Within r2SCAN+rVV10, HfCuNi [#107] is found to have an in-plane ρλ product of 12.72 10⁻¹⁶ Ω m² and a ρλ along the c-axis of 17.55 10⁻¹⁶ Ω m². BaAuCuZn [#160] was studied in r2SCAN, where its in-plane ρλ product equals 11.48 10⁻¹⁶ Ω m² and its ρλ along the c-axis equals 25.77 10⁻¹⁶ Ω m². Within r2SCAN, HfLiNi [#107] is found to have an in-plane ρλ product of 14.89 10⁻¹⁶ Ω m² and a ρλ along the c-axis of 19.50 10⁻¹⁶ Ω m². Within PBEsol, Sr2CaLaIr [#123] is found to have an in-plane ρλ product of 24.01 10⁻¹⁶ Ω m², a ρλ along the c-axis of 28.86 10⁻¹⁶ Ω m², a polycrystalline Poisson's ratio ν (Hill average) of 0.277, a longitudinal acoustic velocity (polycrystalline average) of 3.498 km s⁻¹, a polycrystalline shear wave velocity of 1.944 km s⁻¹ and a Debye temperature ΘD from the average sound velocity of 190.5 K. Within PBEsol, Sr2CuGa3 [#187] is found to have an in-plane ρλ product of 11.43 10⁻¹⁶ Ω m², a ρλ along the c-axis of 13.67 10⁻¹⁶ Ω m², a polycrystalline Poisson's ratio ν (Hill average) of 0.274, a longitudinal acoustic velocity (polycrystalline average) of 3.881 km s⁻¹, a polycrystalline shear wave velocity of 2.164 km s⁻¹ and a Debye temperature ΘD from the average sound velocity of 249.1 K. LaScRu [#129] was studied in PBEsol, where its in-plane ρλ product equals 20.76 10⁻¹⁶ Ω m², its ρλ along the c-axis equals 17.20 10⁻¹⁶ Ω m² and its polycrystalline Poisson's ratio ν (Hill average) equals 0.377. CaNi2GaSi [#107] was studied in PBEsol, where its in-plane ρλ product equals 8.451 10⁻¹⁶ Ω m², its ρλ along the c-axis equals 13.26 10⁻¹⁶ Ω m², its polycrystalline Poisson's ratio ν (Hill average) equals 0.318, its longitudinal acoustic velocity (polycrystalline average) equals 5.313 km s⁻¹, its polycrystalline shear wave velocity equals 2.747 km s⁻¹ and its Debye temperature ΘD from the average sound velocity equals 366.3 K. Within PBEsol, LaZr3 [P4/mmm] is found to have an in-plane ρλ product of 7.159 10⁻¹⁶ Ω m², a ρλ along the c-axis of 10.81 10⁻¹⁶ Ω m², a polycrystalline Poisson's ratio ν (Hill average) of 0.292, a longitudinal acoustic velocity (polycrystalline average) of 3.930 km s⁻¹, a polycrystalline shear wave velocity of 2.130 km s⁻¹ and a Debye temperature ΘD from the average sound velocity of 243.6 K. Within optB86b-vdW, fcc silver ((111)-plane biaxial strain: +3%) is found to have an in-plane ρλ product of 8.850 10⁻¹⁶ Ω m², a ρλ along the c-axis of 8.386 10⁻¹⁶ Ω m² and a mean in-plane normal stress in the tension-positive convention of 4.432 GPa. Within r2SCAN, trinickel silicide [#139] is found to have an in-plane ρλ product of 12.48 10⁻¹⁶ Ω m² and a ρλ along the c-axis of 5.215 10⁻¹⁶ Ω m². Within r2SCAN, YPt2Li [I4/mmm] is found to have an in-plane ρλ product of 11.51 10⁻¹⁶ Ω m² and a ρλ along the c-axis of 16.29 10⁻¹⁶ Ω m². Within PBEsol, Y2NiZnC [P4/mmm] is found to have an in-plane ρλ product of 15.49 10⁻¹⁶ Ω m², a ρλ along the c-axis of 11.02 10⁻¹⁶ Ω m², a polycrystalline Poisson's ratio ν (Hill average) of 0.295, a longitudinal acoustic velocity (polycrystalline average) of 5.415 km s⁻¹, a polycrystalline shear wave velocity of 2.921 km s⁻¹ and a Debye temperature ΘD from the average sound velocity of 373.1 K.